Task: estimate the HSE06 result for Ga3Al2PAs4 (space group R3m) (uniaxially strained by -0.8% along [11-20]).
Answer: computed bandgap energy 1.93 eV

Q: What does PBE0 give for RbHS (rubidium bisulfide) (space group I4mm)?
A: The V/N is 29.6 Å3/atom.

Q: What does PBEsol+SOC give for PtSiS (space group Pca21) (pressure: 15 GPa)?
A: The computed minimum direct band gap is 1.723 eV.

Task: estimate the r²SCAN+D3(BJ) result for Sc2AsPSe8 (space group P1) (constrained to the Au2AsPSe8 lattice).
Answer: lowest optical-branch frequency at the BZ center (negative for an imaginary mode) 28.58 cm-1

Task: estimate the LDA result for ZrCd2 (space group Fddd).
Answer: V/N 20.6 Å3/atom

Task: estimate the r²SCAN+rVV10 result for Ni3PdAg (space group C2/c).
Answer: formation energy from the elements 0.17 eV atom⁻¹

Task: estimate the r²SCAN result for CdAs2O6 (cadmium metaarsenate) (space group P-31m) (remark: without LO-TO splitting).
Answer: highest Γ-point phonon frequency 757 cm-1

Q: What does rVV10 give for TaWMo2S8 (space group P3m1) (+1.5% (0001) biaxial strain, out-of-plane dimension fixed)?
A: The lowest optical-branch frequency at the BZ center (negative for an imaginary mode) is 15.50 cm-1.

Q: What does HSE06 give for ZnAsP (space group C2)?
A: The V/N is 20.1 Å3/atom.

Q: What does r²SCAN give for Ti3InN (space group Pmmm)?
A: The resistivity ρ at 300 K is 52.6 μΩ·cm.

Task: estimate the PBEsol result for AlBP2 (space group R3m) (+2% [0001] uniaxial strain, lateral dimensions fixed).
Answer: computed minimum direct band gap 1.442 eV

Task: estimate the MS2 result for Sc4TiC4 (space group I4/m) (remark: doubtful: it includes the strain energy of another functional's geometry).
Answer: formation energy from the elements -0.44 eV atom⁻¹

Task: estimate the MACE-MPA-0 (machine-learned potential) result for ZrSi2-type hafnium digermanide.
Answer: lowest optical-branch frequency at the BZ center (negative for an imaginary mode) 76.29 cm-1

Q: What does PBEsol+SOC give for TaNb2MoP4 (space group Pmm2)?
A: The density of electronic states g(E) within roughly 0.2 eV on either side of the Fermi level is 0.335 states/eV per atom.

Task: estimate the PBEsol result for Mg2ZnCdTe4 (space group Pm) (+2.4% biaxial strain in the (001) plane) (remark: doubtful).
Answer: average electronic part of the relative permittivity 7.072 and orientationally averaged refractive index in the long-wavelength limit 2.659

Q: What does PBEsol give for Sr2HfZrO6 (space group Pm)?
A: The formation energy from the elements is -3.26 eV atom⁻¹.